According to DD-PBE0 on HSE06 geometries, a complex of a boron-on-gallium substitution and a gallium vacancy in zincblende GaAs (charge 0, spin 3/2, about Cs symmetry, nucleus: As with 1 B at 2.13 Å and 2 Ga at 2.49 to 2.50 Å, with the most spin) (remark: the ground state is unsure; the isotropic part lacks core polarization) has an isotropic ⁷⁵As hyperfine coupling a of 62.6 MHz and an axial ⁷⁵As hyperfine coupling b (A∥ = a + 2b) of 53.9 MHz.